Simulation summary

compound	functional	W-F distance (reacting bond in the first reactant) [Å]	W-F Mayer bond order (reacting bond in the first reactant)	Hirshfeld charge on the W in the first reactant [e]	H-O distance (reacting bond in the second reactant) [Å]	H-O Mayer bond order (reacting bond in the second reactant)
reaction of WOF4 with CH3CH2OH to form WO(CH3CH2O)F3 and HF in the gas phase	ωB97X-D3(BJ)	1.85	1.02	1.01	0.96	0.98